{"formula": "LiAgS", "sg": "No. 67", "xc": "MACE-MPA-0 (machine-learned potential)", "lowest optical phonon at the zone centre (negative if imaginary) [cm⁻¹]": 49.59}
{"formula": "SrCaAl2Si2O8F2", "sg": "No. 5", "case": "under biaxial strain of -2.25% in the (010) plane, other dimensions fixed", "xc": "PBEsol", "lowest optical phonon at the zone centre (negative if imaginary) [cm⁻¹]": 64.00, "mean electronic relative permittivity": 3.004, "long-wavelength refractive index (mean over directions)": 1.733}
{"formula": "Ga5PAs2Sb2", "sg": "Imm2", "xc": "HSE06", "lowest optical phonon at the zone centre (negative if imaginary) [cm⁻¹]": 51.98}
{"formula": "ScGa2AlN4", "sg": "No. 25", "xc": "r2SCAN", "lowest optical phonon at the zone centre (negative if imaginary) [cm⁻¹]": 143.6, "mean electronic relative permittivity": 5.513, "long-wavelength refractive index (mean over directions)": 2.348}
{"formula": "ordered Sc0.75Al0.25N", "sg": "No. 139", "xc": "r2SCAN", "lowest optical phonon at the zone centre (negative if imaginary) [cm⁻¹]": -75.76}
{"formula": "B2NAs", "sg": "No. 115", "case": "uniaxial strain ∥ [001]: -0.8%", "xc": "PBEsol", "lowest optical phonon at the zone centre (negative if imaginary) [cm⁻¹]": 303.7}
{"formula": "MgSiO3", "sg": "No. 72", "case": "[001]–[010] shear strain: +3.38%", "xc": "PET-OMat-S (machine-learned potential)", "lowest optical phonon at the zone centre (negative if imaginary) [cm⁻¹]": 23.08}
{"formula": "Mg2HgN2", "sg": "C2/m", "xc": "r2SCAN", "lowest optical phonon at the zone centre (negative if imaginary) [cm⁻¹]": 53.07}